First-principles data

According to transition-state theory on RPBE with r²SCAN+rVV10's prefactor, a single Mo adatom on one layer of pseudomorphic Pt on W(110) (remark: not checked against measurements; functionals disagree on its spin; the added element's arrangement is assumed; the prefactor is assumed, and may be tenfold off) has a k_ex per path, adatom ↔ surface atom (T = 25 °C) of 0.25 s⁻¹, a k_ex per path, adatom ↔ surface atom (T = 100 °C) of 120 s⁻¹, a k_ex per path, adatom ↔ surface atom (T = 250 °C) of 130000 s⁻¹ and a k_ex per path, adatom ↔ surface atom (T = 400 °C) of 6.4e+06 s⁻¹.
According to transition-state theory on PBEsol with r²SCAN+rVV10's prefactor, a lone Co adatom on the Sn-alloyed Cu(100) surface, with Sn in 25% of top-layer sites (remark: not checked against measurements; the adatom is metastable, as it's lower once it enters or rearranges the surface; the added element's arrangement is assumed; the prefactor is assumed, and may be tenfold off) has a k_ex per path, adatom ↔ surface atom (T = 25 °C) of 6.9e+07 s⁻¹, a k_ex per path, adatom ↔ surface atom (T = 100 °C) of 6.5e+08 s⁻¹, a k_ex per path, adatom ↔ surface atom (T = 250 °C) of 8.3e+09 s⁻¹ and a k_ex per path, adatom ↔ surface atom (T = 400 °C) of 3.4e+10 s⁻¹.
At the transition-state theory on r²SCAN+rVV10 level, a single Mo adatom on Ta(110) with Al in a quarter of its top layer (remark: not checked against measurements; the added element's arrangement is assumed; the prefactor is assumed, and may be tenfold off) shows a k_ex per path, adatom ↔ surface atom (T = 25 °C) of 1.6e-14 s⁻¹, a k_ex per path, adatom ↔ surface atom (T = 100 °C) of 3.6e-09 s⁻¹, a k_ex per path, adatom ↔ surface atom (T = 250 °C) of 0.0045 s⁻¹ and a k_ex per path, adatom ↔ surface atom (T = 400 °C) of 11 s⁻¹.
At the transition-state theory on r²SCAN+rVV10 with PBEsol's prefactor level, a single Ru adatom on Mo(100) (remark: this method missed its lab check on barriers; the slab's magnetism may be an artefact; the prefactor is assumed, and may be tenfold off) shows a k_ex per path, adatom ↔ surface atom (T = 25 °C) of 5.6e-08 s⁻¹, a k_ex per path, adatom ↔ surface atom (T = 100 °C) of 0.00048 s⁻¹, a k_ex per path, adatom ↔ surface atom (T = 250 °C) of 14 s⁻¹ and a k_ex per path, adatom ↔ surface atom (T = 400 °C) of 4300 s⁻¹.
At the transition-state theory on r²SCAN+rVV10 with RPBE's prefactor level, a single Ru adatom on Co(0001) with Sn in a quarter of its top layer (remark: not checked against measurements; the added element's arrangement is assumed; the prefactor is assumed, and may be tenfold off) shows a k_ex per path, adatom ↔ surface atom (T = 25 °C) of 3.9e-11 s⁻¹, a k_ex per path, adatom ↔ surface atom (T = 100 °C) of 1.4e-06 s⁻¹, a k_ex per path, adatom ↔ surface atom (T = 250 °C) of 0.23 s⁻¹ and a k_ex per path, adatom ↔ surface atom (T = 400 °C) of 170 s⁻¹.
At the transition-state theory on PBEsol level, a lone Cu adatom on the Sb-alloyed Ru(0001) surface, with Sb in 25% of top-layer sites (remark: not checked against measurements; the added element's arrangement is assumed; the prefactor is assumed, and may be tenfold off) shows a k_ex per path, adatom ↔ surface atom (T = 25 °C) of 4.5e-06 s⁻¹, a k_ex per path, adatom ↔ surface atom (T = 100 °C) of 0.017 s⁻¹, a k_ex per path, adatom ↔ surface atom (T = 250 °C) of 190 s⁻¹ and a k_ex per path, adatom ↔ surface atom (T = 400 °C) of 35000 s⁻¹.